## Sn₂O₃ [R3̄]
r2SCAN+rVV10 results
Pugh ratio (K/G): 1.68
longitudinal sound velocity: 3.55 km/s
transverse sound velocity: 2.04 km/s
average sound velocity: 2.27 km/s
Debye characteristic temperature: 264 K
minimum phonon thermal conductivity: 0.65 W/m·K

## TiMn₇Ca₇SrO₂₁ [P1]
r2SCAN+U results
formation enthalpy: -2.7 eV per atom

## NpBaCsO₄ [I4mm]
r2SCAN shifted to the HSE06 gap results
n_o(589 nm): 1.93
refractive index n in the crystallographic c direction at λ = 589 nm: 2.01

## RhSr₃NaO₆ [R3̄c]
r²SCAN results
formation enthalpy: -2.3 eV per atom

## MnTmCsCl₆ [P312]
r2SCAN+U+rVV10 results
electron effective mass m_n* (density of states): 7.9 m₀
effective density of states in the conduction band at room temperature: 5.6e+20 cm^-3
energy offset of the next same-spin conduction band: 0.00 eV
energy of the opposite-spin conduction band minimum above the CBM: 0.13 eV
hole eff. mass: 12 m₀
DOS effective mass m*_DOS (holes): 10 m₀

## Co₄NiCuS₈ [F4̄3m]
r²SCAN results
elastic stiffness constant C11: 167 GPa
elastic stiffness constant C12: 80.6 GPa
elastic stiffness constant C44: 52.1 GPa

## Sn₂PoS₆ [P3̄1m]
r2SCAN+rVV10 results
S quadrupolar coupling constant C_Q (absolute value): 7.70 MHz
max. NQR freq. (S): 3.99 MHz

## Ni₃B₇O₁₃I [F4̄3c]
r2SCAN+U results
maximum integrated spin magnetization within an atomic sphere: 1.69 μB
avg. spin splitting (VBM − 1 eV to VBM): 0.009 eV
average spin splitting in the lowest 1 eV of unoccupied states: 0.00 eV
min E(other magnetic orders) − min E(altermagnetic orders): 1.0 meV per magnetic atom

## NbRb₂SCl₅ [I4mm]
r2SCAN+rVV10 results
Nb–S nearest-neighbor distance: 2.19 Å
Nb–Cl nearest-neighbor distance: 2.41 Å
Rb–S nearest-neighbor distance: 3.49 Å

## LiTiSnP₃O₁₂ [R3c]
r²SCAN results
average Bader volume of Li: 3.8 Å³
average Bader volume of Ti: 6.9 Å³
average Bader volume of Sn: 9.2 Å³
average Bader volume of P: 2.8 Å³
average Bader volume of O: 16.2 Å³

## TaKI₃Cl₃ [R3m]
HSE06 results
calculated bandgap energy: 1.9 eV

## AlMgLa₃ [Cmcm]
r²SCAN results
number of electrons in occupied 5d states per La atom: 2.4
DOS-weighted average of E − E_F over occupied La 5d states: -1.23 eV
number of electrons in occupied 4f states per La atom: 0.1
DOS-weighted average of E − E_F over occupied La 4f states: -0.74 eV
number of electrons in occupied 3p states per Al atom: 2.2
DOS-weighted average of E − E_F over occupied Al 3p states: -1.36 eV

## TlLiGeF₆ [P312]
r2SCAN shifted to the HSE06 gap results
refractive index in the long-wavelength limit: 1.53
high-frequency dielectric constant: 2.33
refractive index at 589 nm: 1.54
zero-frequency electronic birefringence Δn(0): 0.006
birefringence (λ = 589 nm): 0.005
Abbe number: 46

## RuNi₄Ca₂Ge₃ [P4̄m2]
r²SCAN results
number of electrons in occupied 3d states per Ni atom: 8.9
DOS-weighted average of E − E_F over occupied Ni 3d states: -2.22 eV
number of electrons in occupied 4d states per Ru atom: 7.5
DOS-weighted average of E − E_F over occupied Ru 4d states: -2.64 eV
number of electrons in occupied 4s states per Ge atom: 1.6
DOS-weighted average of E − E_F over occupied Ge 4s states: -9.23 eV

## Cd₂LiIO₆ [R3̄]
r²SCAN results
average Li Bader charge: 0.92 e
average Cd Bader charge: 1.37 e
average I Bader charge: 3.63 e
average O Bader charge: -1.22 e

## Ni₂Mg₃Ca [P6/mmm]
r²SCAN results
DOS at the Fermi level: 0.58 per eV per atom